Simulation summary

At the RPBE//r2SCAN+rVV10 level, the etch step *TaF2 + *F → TaF3(g) (the Ta is an adatom, and takes F from the terrace) on Ta(110) with 3.3×10¹⁴ F/cm² on its terrace (simulation cell with a 1.23 nm² cross-section parallel to the surface) (remark: not checked against measurements) shows a reaction energy excluding product desorption of 0.93 eV and a reaction energy to the adsorbed product in its lowest form found of 0.45 eV.
According to rev-vdW-DF2 on r2SCAN+rVV10 geometries, the reaction Si-O + HF → Si-F + H-O of one molecule with one Si-O bond in non-crystalline Na2Si2O5 (at a typical Si–O–Si linkage of 162°, breaking bond 1.61 Å, target Si bonded to 4 O, leaving O to 2 Si) (remark: the same calculation in r2SCAN+rVV10 missed its lab check on reaction energies; a learned potential made the glass; other bonds change too; the search is unsure in glasses with a metal) has a ΔrE relative to the infinitely separated molecule and glass, negative if exoergic of 0.00 eV.
According to r2SCAN+rVV10//rev-vdW-DF2, SiCl4(a) → SiCl3(a) + Cl(a) on Si-terminated NiSi2(111) predosed to a coverage of 15.6 Ni atoms/nm² (1.15 nm² of surface per periodic cell) (remark: not checked against measurements) has a reaction energy at infinite separation of the adsorbed species of -1.01 eV.
According to rev-vdW-DF2, the step Si2H6* + Br* → SiH3SiH2* + HBr* on the C54 TiSi2(131) surface terminated by Si/Ti (setting a < b < c) (remark: not checked against measurements; an adsorbate has partly split) has a reaction energy at infinite separation of the adsorbed species of 1.02 eV.
According to rev-vdW-DF2, HfNBr3* dissociation to HfBr3* and N* on HfN(100) with mixed Hf/N termination (remark: this method puts whole depositions too far uphill) has a reaction energy at infinite separation of the adsorbed species of 2.88 eV.
According to r2SCAN+rVV10//rev-vdW-DF2, the reaction Al(CH2CHCH2)(N(CH3)2)* → Al(N(CH3)2)* + CH2CHCH2* on Al-terminated NiAl(100) (remark: this method puts whole depositions too far uphill) has a reaction energy at infinite separation of the adsorbed species of -0.46 eV.
According to RPBE//rev-vdW-DF2, the reaction Ir(chd)* + O* → Ir* + cyclo[CH(O)CHCH2CH2CHCH]* on Ir(100) (chd: 1,3-cyclohexadiene) (remark: this method puts whole depositions too far uphill) has a reaction energy at infinite separation of the adsorbed species of 1.02 eV.
At the optB88-vdW//rev-vdW-DF2 level, the reaction Ru(tmm)* → Ru(CH2C(CH)CH2)* + H* on Al/Ru-terminated RuAl(110) (tmm: trimethylenemethane) (remark: this method puts whole depositions too far uphill) shows a reaction energy at infinite separation of the adsorbed species of -0.13 eV.